Computed values

With DFT (r2SCAN), we obtain for the Si_C defect near the polar-face SiO2/4H-SiC interface (in 4H-SiC, 3.8 Å from Si-face SiO2/4H-SiC(0001) interface 1, site coordinated by 4 Si) (remark: one site in one model; shallow levels aren't counted) a q(EF = E_VBM), 4H-SiC of 1 e and a stable charge state for EF at the 4H-SiC conduction band minimum of 0.00 e.